First-principles data

| compound | case | functional | remark | result |
|---|---|---|---|---|
| tausonite (TiSrO3) | silver at an interstitial site (Ag_i) | DD-RSH-CAM | - | distance from the Ag atom to its nearest neighbour, O (charge +3) 1.94 Å; distance from the Ag atom to its nearest neighbour, O (charge +2) 2.07 Å; distance from the Ag atom to its nearest neighbour, O (charge +1) 2.18 Å |
| hafnon (HfSiO4) | silver at an interstitial site (Ag_i) | DD-RSH-CAM | this charge state isn't settled | distance from the Ag atom to its nearest neighbour, O (charge -3) 2.14 Å; distance from the Ag atom to its nearest neighbour, O (charge -4) 2.11 Å; distance from the Ag atom to its nearest neighbour, Si (charge -5) 2.33 Å |